Computed values

- CoNiAl5 (space group Cm): HSE06 DOS within ~0.2 eV of EF 0.316 states/eV per atom
- Pt3Ge2 (space group P-3m1), same cell size and shape as Rh3Ge2: WC DOS within ~0.2 eV of EF 0.641 states/eV per atom
- HfZr2Ag (space group P4/mmm): r²SCAN+D3(BJ) DOS within ~0.2 eV of EF 0.765 states/eV per atom, average electron speed at the Fermi level 2.948 10⁵ m/s
- famatinite Cu3SbS4 (space group I-42m): SCAN+rVV10 DOS within ~0.2 eV of EF 0.167 states/eV per atom
- Tl3BiS4 (space group I4/mmm): r2SCAN DOS within ~0.2 eV of EF 0.428 states/eV per atom
- PbZn4SeTe4 (space group I4/mmm): PBEsol DOS within ~0.2 eV of EF 0.402 states/eV per atom
- In2At3 (space group I41/amd): LDA (remark: doubtful: the k-mesh, or the interpolation on it, may be too coarse) DOS within ~0.2 eV of EF 0.207 states/eV per atom
- BaCoIn3 (space group Pm-3m), same cell size and shape as BaRuIn3: HSE06 DOS within ~0.2 eV of EF 0.323 states/eV per atom, largest local spin magnetic moment μ_spin 1.711 Bohr magnetons